Computed values

| formula | symmetry | case | method | remark | result |
|---|---|---|---|---|---|
| Mo (molybdenum) | Im-3m | ordered Fe-for-Mo substitution (1 per 16 Mo sites), uncharged Mo15Fe ordered cell, symmetry Pm-3m, pulled along [100] under uniaxial stress | r2SCAN | - | strain energy (at 1% tensile strain) 1.7 meV/atom; strain energy (at 2.5% tensile strain) 10.7 meV/atom; strain energy (at 5% tensile strain) 40.3 meV/atom; strain energy (at 7.5% tensile strain) 85.1 meV/atom; strain energy (at 10% tensile strain) 141.2 meV/atom; strain energy (at 11.2% tensile strain) 171.9 meV/atom |
| silver (111) surface, bare before adsorption, with 1.2 × 10¹⁴ N atoms/cm² adsorbed | - | reaction NH3(g) → N(surface) + 3/2 H2(g), lateral cell area of 0.86 nm² | r²SCAN+rVV10 | this method missed its lab check | mean reaction energy (from zero up to this coverage) 3.88 eV |
| a-In–Ga–Zn–O with cation ratio In:Ga:Zn = 5:1:3 | - | In atom (bonded to 5 O; 2.53 Å from the defect) at interstitial H (charge -1; as a hydroxyl; nearest metals In at 2.5 Å, In at 2.6 Å, In at 2.6 Å, Ga at 2.7 Å and Zn at 3.0 Å) | LAK on r²SCAN geometries | such values missed their lab check, which had only other elements; a learned potential made the glass; it may ionize in a larger cell; metals trap two of the electrons, and in HSE06 such forms are almost never as stable as charge +1 | quadrupole coupling C_Q of ¹¹⁵In -250 MHz |
| H/Ru(0001) (1 ML, fcc hollow) | - | C atom (in C16H41HfN4, which has no bond to the surface; bonded to 3 H and C; one of 8 alike) of reacted Hf(NEt2)4 (turned into C16H41HfN4 (with H from the slab, with no bond to the surface)), coverage 0.63 × 10¹⁴ cm⁻² | r²SCAN ΔSCF on r²SCAN+rVV10 geometries | not checked against measurements; other products may be lower | initial-state part of the C 1s shift (relative to C bonded to 3 H and C in gaseous Hf(NEt2)4, after adding the adsorbate-free surface's work function) 1.57 eV |